First-principles data

compound, symmetry, theory, result
tetragonal RhNi4Co4, "I4/mmm, tetragonal", r2SCAN, V_zz(Co) -2.27 ×10²¹ V/m²; η_Q(Co) 0.09; Co NQCC (absolute value) 23.1 MHz; highest pure quadrupole resonance frequency of cobalt 4.94 MHz; V_zz(Ni) 1.03 ×10²¹ V/m²; η_Q(Ni) 0.41
monoclinic BeBiCsS3, "P21/m, monoclinic", r2SCAN+rVV10 shifted to the HSE06 gap, direct absorption onset at α = 1 μm⁻¹ 2.92 eV; calculated offset of the absorption onset above the band gap 0.33 eV; direct absorption onset at α = 10 μm⁻¹ 3.60 eV; coefficient of direct absorption for 589 nm light 0.00 per μm; ideal PCE at 0.5 μm absorber thickness (direct transitions only) 4.6 %
hexagonal NiFrI3, "P63/mmc, hexagonal", r2SCAN+U+rVV10, Weiss constant θ -52 K
orthorhombic Al5ZnRh6, "Cmmm, orthorhombic", r2SCAN, imaginary part of the interband dielectric function at 0.5 eV 13; imaginary part of the interband dielectric function at 0.75 eV 15; imaginary part of the interband dielectric function at 1 eV 21; imaginary part of the interband dielectric function at 1.25 eV 23; imaginary part of the interband dielectric function at 1.5 eV 21; imaginary part of the interband dielectric function at 2 eV 16
triclinic Ta3GdO9, "P-1, triclinic", r2SCAN, occupation n_5d per Gd atom 1.1; occupied Gd 5d band centre relative to the VBM -2.77 eV; occupation n_4f per Gd atom 7.1; occupied Gd 4f band centre relative to the VBM -2.58 eV; occupation n_5d per Ta atom 2.3; occupied Ta 5d band centre relative to the VBM -3.77 eV
Ni2RhPd, P4/mmm, r2SCAN, atomic volume 12.7 Å^3/atom
cubic SnInAu, "F-43m, cubic", r2SCAN, average Bader volume per Au atom 26.0 Å³; average Bader volume per In atom 22.1 Å³; average Bader volume per Sn atom 25.0 Å³
C22H13IO2, P-1, r2SCAN+rVV10, V_zz(I) 111 ×10²¹ V/m²; η_Q(I) 0.10; I NQCC (absolute value) 1846 MHz; highest pure quadrupole resonance frequency of iodine 553 MHz
K4AtBr3, Cmmm, r2SCAN+rVV10, electron density-of-states effective mass 0.35 m_0; effective DOS N_c (T = 300 K) 5.2e+18 cm^-3; energy difference between the first and second conduction bands 1.19 eV; hole eff. mass 1.7 m_0; hole DOS mass m_dh 4.4 m_0; 300 K effective density of valence-band states N_V 2.3e+20 cm^-3
TiTa2B4, Immm, r2SCAN, real part ε_1 of the complex permittivity for 633 nm light 2.1; imaginary relative permittivity (2nk) at 633 nm 21
orthorhombic Mn2Y3Ge7, "Cmmm, orthorhombic", r2SCAN, d_NN(Mn–Ge) 2.35 angstrom; d_NN(Y–Ge) 3.02 angstrom
tetragonal PbLa2Se, "I41/amd, tetragonal", r2SCAN+rVV10, average Bader volume per La atom 24.6 Å³; average Bader volume per Pb atom 44.3 Å³; average Bader volume per Se atom 35.6 Å³
tetragonal ZnFeMn2, "P4mm, tetragonal", r2SCAN, worst-axis resistivity scaling figure of merit ρ_0 × λ 40.8 ×10⁻¹⁶ Ω m²
Rb4La3BiS8, R-3m, r2SCAN+rVV10, ΔE(VB1–VB2) 0.22 eV
KNaNpO3, P21/m, r2SCAN+U, size of the spin moment per neptunium atom with spin-orbit interaction included 2.34 μ_B; spin contribution to the total magnetic moment with SOC 2.86 μB per formula unit
hexagonal Ga3PtPd2Hf3, "P-6, hexagonal", r2SCAN, occupation n_4s per Ga atom 1.1; band center ε_4s − E_F of occupied Ga states -7.04 eV; occupation n_4p per Ga atom 2.4; band center ε_4p − E_F of occupied Ga states -3.14 eV